At the r2SCAN+D4 level, orthorhombic C14H8N2Se3 (space group Pca2_1) (at 8 GPa) shows a hole effective mass mh* harmonically averaged over directions of 1.060 m_e.

According to DFT (PBEsol), Be2Hg2ZnTe5 (space group I-4m2) has a hole effective mass mh* harmonically averaged over directions of 0.157 m_e, a GH of 22.16 GPa, a polycrystalline Young's modulus (Hill) of 57.97 GPa, an elastic stiffness constant C11 of 83.29 GPa and an elastic stiffness constant C12 of 24.66 GPa.

At the mBJ level, Na5H4F (space group R-3m) (-0.5% biaxial strain in the (0001) plane) shows a hole effective mass mh* harmonically averaged over directions of 4.591 m_e.

At the r2SCAN-L level, tetragonal zinc cadmium telluride (ZnCdTe2) (space group P-4m2) shows a hole effective mass mh* harmonically averaged over directions of 0.230 m_e.

According to rMS-RPBEl, tetragonal indium orthovanadate (space group I4_1/a) (shear strain of +1.5% between the [100] and [001] directions) (remark: doubtful) has a hole effective mass mh* harmonically averaged over directions of 1.854 m_e.

According to GLLB-SC, hexagonal magnesium molybdenum nitride (MgMoN2) (space group P6_3/mmc) (uniaxial ε_[11-20] = +1%, ε⊥ = 0) has a hole effective mass mh* harmonically averaged over directions of 0.447 m_e.

According to r2SCAN+rVV10, monoclinic NiN4H6O4 (space group C2/m) (at 6 GPa) (remark: doubtful) has a hole effective mass mh* harmonically averaged over directions of 6.476 m_e.

According to vdW-DF, tetragonal zirconium oxide (space group P4_2/nmc) (shear strain of +1.5% between the [100] and [001] directions) (remark: doubtful) has a hole effective mass mh* harmonically averaged over directions of 1.338 m_e.